Calculated properties

Formula  Symmetry  experimental value  Functional  Remark  Result
triclinic NaC₄N₃  No. 2  -  DFT-r2SCAN  -  mean atomic volume 15.5 Å³/atom
monoclinic CuLi₄Cl₅  No. 10  -  DFT-PBEsol  -  volumetric mass density 2.65 g cm⁻³
orthorhombic MnSrO₂  No. 63  -  r2SCAN+rVV10  -  volumetric mass density 5.03 g cm⁻³; energy above the convex hull of competing phases 87 meV atom⁻¹; cohesive energy of the solid 5.24 eV per atom; density of states at the Fermi energy 0.14 per eV per atom
monoclinic FeK₃O₃  No. 12  -  DFT-PBE  -  enthalpy of formation -1.39 eV per atom
rhombohedral GaNbHfC  No. 160  -  DFT-r2SCAN  -  volumetric mass density 9.62 g cm⁻³; energy above the convex hull of competing phases 77 meV atom⁻¹; cohesive energy of the solid 6.49 eV per atom; density of states at the Fermi energy 0.28 per eV per atom
LaCoO3  R-3c  band gap = 0.5 eV (perovskite, low-spin state, t2g to eg gap)  r2SCANh  -  theoretical band gap Eg 1.86 eV
trigonal Cu₂YAs₂  No. 164  -  DFT-r2SCAN  -  mean atomic volume 18.6 Å³/atom
orthorhombic LiHoC₂N₄  No. 62  -  r2SCAN+rVV10  4f moments left out  magnetization M 0.00 μ_B/atom